DFT results

compound & space group & case & theory & remark & result \\
\hline
MoSi2 & I4/mmm & free-standing 0.47 nm diameter [110] nanowire, 6 atoms per repeat, as Mo2Si4 & RPBE on rescaled r²SCAN geometries & this method missed its lab check on elements' work functions; partly reconstructed from the ideal cut & Φ 4.39 eV \\
bare NiSi(010), in the setting Pnma, whose b is the shortest axis & - & reaction Ru(tmm)(CO)3 → Ru(tmm)(CO)2* + CO* (Ru(tmm)(CO)3 = tricarbonyl(trimethylenemethane)ruthenium) at a full inhibitor layer of aniline (bound by aniline → C6H6N* + H*; 2.7 per nm²), less one molecule per cell,, 1.13 nm² cell, gas at 10 Pa & transition-state theory on optB88-vdW//r²SCAN+rVV10 & not checked against measurements; from a constrained structure, not a true saddle; other bonds change too; the product can fall back, so it assumes a further step that takes 1 s; the slab has a lower form; the top may be a constrained point on the way into the layer; with estimated vibrations & base-10 logarithm of the per-site net rate in s⁻¹ at 150 °C, assuming no competing reactions -1.9; base-10 logarithm of the per-site net rate in s⁻¹ at 250 °C, assuming no competing reactions -3.7; base-10 logarithm of the per-site net rate in s⁻¹ at 350 °C, assuming no competing reactions -5.6 \\
Hf2Si & I4/mcm & Si on Hf's site paired with one Hf vacancy & RPBE & the same calculation in r2SCAN missed its lab check on diffusion in compounds & E_f,eff (300 °C, stoichiometric composition) 5.35 eV \\
amorphous SiO2 with 4.1 OH per nm² & - & reaction [C2H3O2]* + Mo(cht)(CO)3 → [C2H3O2]Mo(cht)(CO)2* + CO (Mo(cht)(CO)3 = tricarbonyl(cycloheptatriene)molybdenum) at a full inhibitor layer of acetic acid (bound by AcOH + OH* → C2H3O2* + H2O; 3.4 per nm²), 1.45 nm² cell & r²SCAN+rVV10 & an unconfirmed saddle; one patch of a glass that a learned potential made; the slab has a lower form & Bader net atomic charge of the reacting O at the saddle point -1.25 e; Bader net atomic charge of the reacting Mo at the saddle point 1.44 e; Bader net atomic charge of the reacting C at the saddle point 1.04 e \\
reaction Ru(acac)3* + O* → Ru(CH3C(O)CHC(CH2)O)(acac)2* + OH* on Ru(0001) precovered with 5.0 O per nm² & - & 1.59 nm² cell, acac: acetylacetonate & optB88-vdW//rev-vdW-DF2 & the same calculation in rev-vdW-DF2 missed its lab check on clean surfaces' barriers & E_act vs. separately adsorbed reactants 0.98 eV \\
O3 adsorbate on Cu(111) & - & - & detailed balance with unit sticking on r²SCAN+rVV10//rev-vdW-DF2 & the same calculation in rev-vdW-DF2 missed its lab check on binding energies; some starts fell apart, so it may be short-lived & log10 of the desorption rate constant in s⁻¹ at 200 °C -14.6; log10 of the desorption rate constant in s⁻¹ at 300 °C -9.1; log10 of the desorption rate constant in s⁻¹ at 400 °C -5.3 \\
nitrided SiO2 on Si0.75Ge0.25(110) strained to Si & - & O atom (bonded to 2 Si at 1.59 to 1.60 Å with an angle of 147°; 5.8 Å into the amorphous SiO2 from the interface) in a stack & HSE06 & one small model of the interface & O IAO charge (ground state) -0.93 e \\
hydroxyl-terminated wurtzite ZnO(0001) with bridging OH at a surface density of 5.6 nm⁻² & - & surface Zn atom (bonded to 3 O; 1.6 Å below the adsorbate-free surface's top heavy atom; one of 2 alike) beside intact adsorbed aniline, adsorbate coverage of 0.92 per nm² & r²SCAN ΔSCF on r²SCAN+rVV10 geometries & the slab has an unscreened polarization field; the slab's own field lowers the top's lines by roughly 0.2 eV against the substrate's; its calibration, in a metal, may not carry over; a bond of the surface opens & Zn 2p3/2 XPS binding energy referred to the vacuum level of the surface before adsorption and calibrated to a single measured peak 1024.80 eV \\
bare W(110) & - & ordered monolayer of the thiol C11H24S (R-SH → RS* + ½ H2, R = undecyl) & BEEF-vdW on rev-vdW-DF2 geometries & this kind of calculation missed its lab check & energetically most favorable coverage on a per-molecule basis (out of 3.54, 4.04 and 4.72) 3.54 molecules/nm² \\
OH-terminated m-HfO2(-111) (terminal OH: 2.3 nm⁻², bridging OH: 2.3 nm⁻²) & - & C atom (in C8H25N4Sn; bonded to 3 H and N; one of 8 alike) of reacted Sn(NMe2)4 (turned into C8H25N4Sn (with H from the slab, on Hf and O)), adsorbate coverage of 0.76 per nm² & r²SCAN on r²SCAN+rVV10 geometries & other products may be lower & net Bader charge of the carbon atom in the ground state 0.29 e; final-state Bader charge of C, including the core-hole charge -0.79 e; Bader electrons gained by the adsorbate upon core-hole creation (overestimates the charge transfer) 0.15; range of initial-state C 1s core-level shifts among like atoms (max − min) 0.78 eV \\
aqueous conversion of [Ag(HSO4)(H2O)3] (roughly tetrahedral, singlet, ligand bound by 1 sulfuryl O, protonated at sulfuryl O) to [Ag(HSO4)(H2O)2] (T-shaped, singlet, ligand bound by 1 sulfuryl O, protonated at sulfuryl O) & - & balanced by liquid water; ligand, in any protonation state: sulfate & ωB97M-V/SMD//B3LYP-D4 with no outer waters & not checked against measurements & standard free energy change ΔG° at 25 °C 1.0 kJ mol⁻¹ \\
clean NiAl(110) slab & - & C atom (bonded to 3 H and Si; one of 3 alike) of intact adsorbed SiHMe3, adsorbate coverage of 1.08 per nm² & r²SCAN+rVV10 & - & C-H bond distance 1.09 angstrom; C-Si bond distance 1.86 angstrom; z coordinate relative to the highest non-hydrogen atom of the slab without adsorbate 3.7 angstrom \\
an As dangling bond (backed by two Ga) near the interface of Al2O3 on As-terminated GaAs(001) & - & 0.7 Å into the GaAs from interface 1, the upper As-terminated (001) face of GaAs against Al2O3, total charge 0, reaction: among the atoms of As• + HF, a step that breaks As-As, O-Al and F-H and forms As-H, As-As and Al-F & HISS & one path at one site in one model; a more direct path may be much lower; an end point may not be fully relaxed; may include a change elsewhere in the stack; not checked against measurements & energy of the transition state with respect to the neutral dangling bond plus free HF 0.28 eV \\
a single Cu adatom on monolayer WSe2 & - & - & PBEsol & the same calculation in r2SCAN+rVV10 missed its lab check on metal adatoms & adsorption energy relative to the free atom (negative = bound) -1.381 eV \\
gaseous MoMeF4 & - & name: tetrafluoro(methyl)molybdenum & binary-encounter-Bethe (BEB) theory on Hartree-Fock orbitals with an ωB97M-V threshold & not checked against measurements; Hartree-Fock's electronic state may differ from DFT's & ⟨σ_ion v⟩ for Maxwellian electrons at kT_e = 2 eV 5.5e-17 m³/s; ⟨σ_ion v⟩ for Maxwellian electrons at kT_e = 3 eV 5.8e-16 m³/s; ⟨σ_ion v⟩ for Maxwellian electrons at kT_e = 5 eV 5.4e-15 m³/s; ⟨σ_ion v⟩ for Maxwellian electrons at kT_e = 10 eV 4.1e-14 m³/s \\
amorphous hydrogenated silicon carbonitride (a-SiCN:H) containing 21 at.% hydrogen (Si46N32C26H28 model) & - & reaction Si-C + H2O → Si-OH + H-C of one molecule with one Si-C bond, attack on Si bonded to 2 N and 2 C, cleaving one 1.92 Å bond to C that carries 1 H and 3 Si, at 84°, 111° and 113° to that bond, site chosen for low TS energy & r²SCAN+rVV10 & the glass is a bond-switching model; other bonds change too; this glass's gap and easiest reactions may be those of defects; the highest of 2 saddles; rough, as the saddle's unstable mode wasn't resolved; a higher saddle may lie on the way; counted from a lower form of the glass & zero-point energy correction to the transition-state energy relative to the free gas and the empty glass 0.06 eV \\
Ti(NH)F* → TiNF* + H* on N/Ti-terminated TiN(100) & - & - & rev-vdW-DF2 & the barrier may be too low, as DFT didn't follow the whole path & length of the breaking N-H bond in the transition state 1.46 angstrom; transition-state imaginary-mode wavenumber with immobile slab atoms, sign dropped 1199 cm-1; net Bader charge on the adsorbate in the activated complex -0.62 e; zero-point energy contribution to the forward activation barrier -0.11 eV \\
a free-standing (100) film of 3 cation layers cut from monoclinic (P21/c) Hf0.5Zr0.5O2 & - & Hf and Zr in alternate planes, bare & one-shot HSE06 on r²SCAN+rVV10 orbitals and geometries & not checked against measurements; it may have no barrier to the lower form; only metastable & surface energy γ (mean of both faces) 2.07 J m-2; E_rel (reference: bulk monoclinic P21/c) 1182.7 meV per cation \\
gas-phase reaction WOF → WF + O & - & - & CCSD(T)//PBE0-D3(BJ) & not checked against measurements & ΔH_r(T = 298 K) 753.4 kJ mol⁻¹ \\
amorphous indium gallium zinc oxide with an atomic ratio of In:Ga:Zn = 1:1:2 & - & O atom (bonded to 2 In and 1 Ga; 3.22 Å from the defect) at an O vacancy holding one H (charge -1; as H on metal; the missing O was bonded to 1 In, 1 Ga and 2 Zn; nearest metals Zn at 1.9 Å, Zn at 1.9 Å, In at 2.5 Å, Ga at 2.9 Å and In at 3.4 Å) & HSE06 on r²SCAN geometries & such values missed their lab check; a learned potential made the glass; it may ionize in a larger cell; metals trap two of the electrons, and in HSE06 such forms are almost never as stable as charge +1; includes a lasting rearrangement of the glass & ¹⁷O quadrupole coupling C_Q (eQV_zz/h) 5.18 MHz \\
the gas-phase dissociative ionization e⁻ + NEt3 → CH3CHN(CH2CH3)2 + H⁺ + 2 e⁻ & - & parent molecule: triethylamine & r²SCAN-D4//ωB97X-D3(BJ) & - & thermochemical threshold E_th(0 K) 17.18 eV \\
bixbyite In2O3 & Ia-3 & Cu on In's site, on the In site with 6 O neighbours at a mean 2.18 Å, net spin 3 μB at charge +1 and 2 μB at charge 0 & DD-r²SCAN + one-dimensional multiphonon theory with HSE06 coupling & the spin is unsure; the host also self-traps holes; from an extrapolated curve; such values missed their lab check badly, and real capture can be far faster & direct non-radiative multiphonon capture cross-section for holes at room temperature, defect initially in charge state 0 4.4e-15 cm² \\
amorphous In-Ga-Zn oxide (In:Ga:Zn = 1:3:2) & - & O atom (neighbours Ga at 1.86 Å (which has 4 O), Ga at 1.91 Å (4 O), Zn at 1.98 Å (4 O), Ga at 2.29 Å (6 O); 3.93 Å from the defect) at interstitial H (charge -1; as H on metal; nearest metals In at 1.7 Å, Zn at 1.9 Å, Ga at 2.3 Å, Ga at 2.9 Å and In at 3.3 Å) & r²SCAN & not checked against measurements; a learned potential made the glass; usually not the lowest form at this charge; without the cell's charged background, about 0.2 eV higher per unit of positive charge; with the core hole its sign may differ & initial-state ΔBE(O 1s) vs. the O mean in the defect-free film -0.05 eV; ΔE_B(O 1s, initial state) with respect to the same site in the defect-free cell -0.83 eV \\
4H-silicon carbide & - & P–vacancy pair moving on the Si sublattice, path: the lowest for long-range travel within one plane, charge -2 & PBEsol & a rival form or path lies close; the supercell may bias an open shell's anisotropy; not checked against measurements & lowest principal value of the migration dipole tensor, P_saddle − ⟨P_ground⟩ with the ground state averaged over its orientations (positive when it dilates the lattice) -13.0 eV; middle principal value of the elastic dipole difference between the transition state and the orientational average of the ground state, positive for expansion -1.8 eV; largest principal value of the saddle-point elastic dipole tensor relative to the orientationally averaged ground-state dipole tensor (positive for lattice expansion) 9.1 eV \\
an isolated pair of neutral Sc and Fe atoms & - & lowest electronic state found, head-on collision, by centre-of-mass energy & scalar-relativistic PBE0 & not checked against measurements & minimum interatomic separation R_min in a collision at 1000 eV 0.503 angstrom; minimum interatomic separation R_min in a collision at 3000 eV 0.3368 angstrom \\
ZnInGaO4 & R3m & Li on Zn's site, ordered model, charge -1 & HSE06 & - & minimum principal value of the onsite force-constant tensor Φ_ii of the lithium atom 3.8 eV/Å²; Li self-force constant in the principal direction of intermediate stiffness 4.0 eV/Å²; maximum principal value of the onsite force-constant tensor Φ_ii of the lithium atom 4.0 eV/Å² \\
gas-phase dissociative ionization e⁻ + LaCl2(NMe2) → LaCl2 + NMe2⁺ + 2 e⁻ & - & - & ωB97M-V//ωB97X-D3(BJ) & not checked against measurements; a ground state's spin is unsure; the ion is taken intact, though it has a lower isomer & thermochemical threshold E_th(0 K) 12.60 eV \\
two-atom system of uncharged Ti and Cr in free space & - & lowest-lying state found, unrestricted orbitals & scalar-relativistic r²SCAN & - & number of spin-up minus spin-down electrons with the atoms 0.2 Å apart 2; number of spin-up minus spin-down electrons with the atoms 0.25 Å apart 2; number of spin-up minus spin-down electrons with the atoms 0.3 Å apart 2; number of spin-up minus spin-down electrons with the atoms 0.35 Å apart 2; number of spin-up minus spin-down electrons with the atoms 0.4 Å apart 2; number of spin-up minus spin-down electrons with the atoms 0.45 Å apart 2 \\
gaseous ZnEt(vinyl) & - & name: ethyl(vinyl)zinc & binary-encounter-Bethe (BEB) theory on Hartree-Fock orbitals with an ωB97M-V threshold & not checked against measurements & σ_ion (total, electron impact, 70 eV) 13.4 Å²; σ_ion (total, electron impact, 100 eV) 13.1 Å²; σ_ion (total, electron impact, 200 eV) 10.6 Å²; σ_ion (total, electron impact, 500 eV) 6.52 Å²; σ_ion (total, electron impact, 1000 eV) 4.07 Å² \\
gaseous i-C3F7⁺ & - & singlet, cation of: heptafluoroisopropyl radical & ωB97X-D3(BJ) & - & zero-point vibrational energy 1.035 eV \\
dimerized Si(100) (2×1) with a monolayer of H, one on each dimer atom & - & O atom (in C5H6F3O2; bonded to H and C; donating an H bond to O) of reacted trifluoroacetylacetone (enol) (turned into C5H6F3O2 (with H from the slab, on Si)), adsorbate coverage of 0.85 per nm² & HSE06 ΔSCF on r²SCAN+rVV10 geometries & not checked against measurements; other products may be lower & core-level O 1s binding-energy shift (relative to O bonded to C in gaseous Htfac) -0.40 eV \\
lanthanum rhodium germanide (LaRhGe3) & No. 107 & relaxed using the r2SCAN functional & HSE06 & - & G/A (ballistic) across (001) 0.379 ×10¹⁵ S/m²; G/A (ballistic) across (100) 0.366 ×10¹⁵ S/m²; G/A (ballistic) across (110) 0.363 ×10¹⁵ S/m²; G/A (ballistic) across (101) 0.378 ×10¹⁵ S/m²; G/A (ballistic) across (111) 0.370 ×10¹⁵ S/m² \\